According to r2SCAN meta-GGA, Ti4Co2LiIn4 in P2/m, monoclinic has a Li-site bond length averaged over the 10 nearest neighbours of 2.991 Å.